Simulation summary

Crystal, Space group, Functional, Result, lab value
rhombohedral AgZnF3, "R-3c, no. 167", DFT (r2SCAN), crystal density 6.16 g/cm3, -
monoclinic Nd2Ti2O7, "P21/c, no. 14", DFT (r2SCAN), crystal density 6.05 g/cm3, Nd2Ti2O7 (P21/m): density 5850 kg/m³
tetragonal NdY2O3Br3, "P4/nmm, no. 129", DFT (r2SCAN), crystal density 5.22 g/cm3; signed distance to the hull of all other phases (positive above) 8 meV atom⁻¹, -
tetragonal Cd2ZnTeO6, "I41/acd, no. 142", r2SCAN+rVV10, crystal density 6.81 g/cm3; signed distance to the hull of all other phases (positive above) 44 meV atom⁻¹; cohesive energy (E_coh) 3.78 eV per atom, -
AlB2-type ZrB2, P6/mmm, DFT (r2SCAN), crystal density 6.07 g/cm3; cohesive energy (E_coh) 7.09 eV per atom; density of states at the Fermi energy 0.09 per eV per atom, "density 6.1 g/cm³ (pore-free), cohesive energy 484.15 kcal/mol, or 6.9983 eV per atom (derived from formation enthalpy at 298 K)"
LiSc2Pb, I4/mmm, DFT (r2SCAN), crystal density 5.74 g/cm3; cohesive energy (E_coh) 3.44 eV per atom; density of states at the Fermi energy 0.412 per eV per atom, -
rhombohedral Ni3HgBiS2, "R-3m, no. 166", DFT-PBEsol, crystal density 9.36 g/cm3; density of states at the Fermi energy 0.47 per eV per atom, -
hexagonal YPO4, "P6222, no. 180", DFT (r2SCAN), crystal density 3.58 g/cm3; signed distance to the hull of all other phases (positive above) 50 meV atom⁻¹; cohesive energy (E_coh) 6.40 eV per atom, "YPO4 (xenotime, I41/amd): density 4.307 g/cm³ (298 K)"